Simulation summary

Formula  Functional  d(Si-S) to the leaving ligand in the reactant [Å]  Total Wiberg-Mayer bond order to the leaving ligand  Relaxed bond force constant k_relaxed for the bond that dissociates [N/m]  Total Bader charge of the departing ligand in the reactant complex [e]  De to unrelaxed fragments [kJ/mol]
gas-phase reaction Si(OMe)3(SMe) → Si(OMe)3 + SMe  PBE0-D3(BJ)  2.113  0.92  256  -0.70  395
gas-phase reaction SiH3(SH) → SiH3 + SH  PBE0-D3(BJ)  2.139  1.00  243  -0.69  372